According to rev-vdW-DF2, the reaction SiClCH3* → CH3* + SiCl* on Si-terminated NbSi2(10-12) (remark: not checked against measurements) has a reaction energy (each species adsorbed separately) of -0.55 eV. According to r2SCAN+rVV10, the reaction MoCl5 → MoCl4* + Cl* at a full inhibitor layer of (dimethylamino)trimethylsilane (bound by SiMe3(NMe2) → SiC5H14N* + ½ H2; 1.8 per nm²) on bare Pt(111) (1.67 nm² cell) (remark: not checked against measurements; an unconfirmed saddle; the inhibitors move aside, over an unknown barrier) has a transition-state energy (relative to the separated reactants) of -1.81 eV, an activation barrier (from the adsorbed state) of 0.34 eV and a shift of the transition-state energy by the inhibitor (inhibited less uninhibited surface, each at its best site) of 1.30 eV.